Calculated properties

Task: estimate the HSE06 on r2SCAN geometries result for a Zn atom (bonded to 4 O; 3.81 Å from the defect) at an O vacancy holding one H (charge +1; as H on metal; the missing O was bonded to 2 In and 1 Ga; nearest metals Ga at 1.5 Å, In at 2.2 Å, In at 2.7 Å, Ga at 3.5 Å and Ga at 3.6 Å) in melt-quenched amorphous InGaZnO$_{4}$ (quench rate 270 K/ps) (remark: such values missed their lab check; a learned potential made the glass).
Answer: quadrupole coupling C_Q of ⁶⁷Zn -22.6 MHz